{"formula": "Zr4C3P", "sg": "R-3m, rhombohedral", "xc": "TM", "E_f [eV atom⁻¹]": -1.09}
{"formula": "Ba2Os3O8", "sg": "C2/m, monoclinic", "xc": "DFT (PBEsol)", "E_f [eV atom⁻¹]": -1.53}
{"formula": "TiV3Mn4", "sg": "Fmmm, orthorhombic", "xc": "MS-B86bl", "remark": "doubtful: it includes the strain energy of another functional's geometry", "E_f [eV atom⁻¹]": -0.29}
{"formula": "ordered SnHf0.25Zr0.75S3", "sg": "Pm, monoclinic", "xc": "MS2", "remark": "doubtful: it includes the strain energy of another functional's geometry", "E_f [eV atom⁻¹]": -1.19}
{"formula": "LaSc4Ga5", "sg": "P4/mmm, tetragonal", "xc": "BEEF-vdW", "E_f [eV atom⁻¹]": -0.57}
{"formula": "Ag3Cu3Sn2", "sg": "Pmmm, orthorhombic", "xc": "DFT (PBEsol)", "E_f [eV atom⁻¹]": 0.06}
{"formula": "LaAu5", "sg": "P6/mmm, hexagonal", "xc": "SCAN+rVV10", "E_f [eV atom⁻¹]": -0.57}
{"formula": "CuNi2In", "sg": "I-4m2, tetragonal", "xc": "r2SCAN+rVV10", "remark": "doubtful: it includes the strain energy of another functional's geometry", "E_f [eV atom⁻¹]": -0.03}
{"formula": "germanium(II) selenide", "sg": "Pmma, orthorhombic", "xc": "TM", "remark": "doubtful: it includes the strain energy of another functional's geometry", "E_f [eV atom⁻¹]": -0.17, "measured": "GeSe (Pnma): formation enthalpy -50.3 kJ/mol, or -0.26066 eV/atom (298.15 K)"}
{"formula": "CaPd2GeSi", "sg": "P4/nmm, tetragonal", "xc": "rVV10", "E_f [eV atom⁻¹]": -0.67}
{"formula": "ordered CaPtSi0.75Ge0.25", "sg": "R3, rhombohedral", "xc": "DFT (r2SCAN)", "E_f [eV atom⁻¹]": -1.04}
{"formula": "InGaN2", "sg": "P-3m1", "xc": "DFT (LDA)", "E_f [eV atom⁻¹]": -0.18}
{"formula": "PdNi5", "sg": "C2/m, monoclinic", "case": "FM ordering", "xc": "SOGGA", "remark": "doubtful: it includes the strain energy of another functional's geometry", "E_f [eV atom⁻¹]": 0.04}
{"formula": "TaNbW2", "sg": "Fm-3m", "xc": "DFT (r2SCAN)", "E_f [eV atom⁻¹]": -0.07}
{"formula": "LuSbO4", "sg": "I41/a", "xc": "MACE-MPA-0 (machine-learned potential)", "E_f [eV atom⁻¹]": -2.55}
{"formula": "Fe3Co4Si", "sg": "I4/mmm, tetragonal", "xc": "MACE-MPA-0 (machine-learned potential)", "E_f [eV atom⁻¹]": -0.19}
{"formula": "ordered RhAl0.5In0.5O4", "sg": "P-1, triclinic", "xc": "DFT (LDA)", "remark": "doubtful: it includes the strain energy of another functional's geometry", "E_f [eV atom⁻¹]": -1.64}
{"formula": "CaAs2O4", "sg": "I4/mmm, tetragonal", "xc": "SCAN", "E_f [eV atom⁻¹]": -1.74}
{"formula": "GeHfO3", "sg": "Pm-3m, cubic", "xc": "hybrid DFT (HSE06)", "remark": "doubtful: two programs disagree under PBEsol", "E_f [eV atom⁻¹]": -2.19}
{"formula": "CaIrCoSi2", "sg": "F222", "case": "F222 order", "xc": "optPBE-vdW", "remark": "doubtful: it includes the strain energy of another functional's geometry", "E_f [eV atom⁻¹]": -0.75}
{"formula": "Mn4Fe3Ni", "sg": "P-4m2, tetragonal", "xc": "DFT (PBEsol)", "remark": "doubtful", "E_f [eV atom⁻¹]": -0.06}
{"formula": "TlPbSbBr6", "sg": "P312, trigonal", "xc": "DFT (LDA)", "remark": "doubtful: it includes the strain energy of another functional's geometry", "E_f [eV atom⁻¹]": -0.95}
{"formula": "Sc4RhCu3", "sg": "P4/mmm, tetragonal", "xc": "DFT (PBEsol)", "E_f [eV atom⁻¹]": -0.45}
{"formula": "Nb2IrAl3", "sg": "P63/mmc, hexagonal", "xc": "DFT (PBEsol)", "E_f [eV atom⁻¹]": -0.60}
{"formula": "NbAg", "sg": "P4/mmm, tetragonal", "xc": "DFT (r2SCAN)", "E_f [eV atom⁻¹]": 0.29}
{"formula": "La3Al15Ge5O37", "sg": "Cc", "xc": "r2SCAN+D3(BJ)", "remark": "doubtful: the cell isn't fully relaxed", "E_f [eV atom⁻¹]": -2.93}
{"formula": "Hf8Pd4As3P", "sg": "Cm", "xc": "DFT (r2SCAN)", "E_f [eV atom⁻¹]": -0.88}
{"formula": "BaAl2HfO6", "sg": "R32, rhombohedral", "xc": "SCAN", "remark": "doubtful: it includes the strain energy of another functional's geometry", "E_f [eV atom⁻¹]": -3.24}
{"formula": "SnMo2Se8", "sg": "P-3m1", "xc": "r2SCAN+D3(BJ)", "E_f [eV atom⁻¹]": -0.01}
{"formula": "Na2ZnBr4", "sg": "Cmmm, orthorhombic", "xc": "DFT (LDA)", "remark": "doubtful: it includes the strain energy of another functional's geometry", "E_f [eV atom⁻¹]": -1.47}
{"formula": "FeTe3", "sg": "P21/m", "xc": "WC", "remark": "doubtful: it includes the strain energy of another functional's geometry", "E_f [eV atom⁻¹]": 0.00}
{"formula": "C6H8I4Hg2N2", "sg": "P-1, triclinic", "xc": "DFT (LDA)", "remark": "doubtful: it includes the strain energy of another functional's geometry", "E_f [eV atom⁻¹]": -0.26}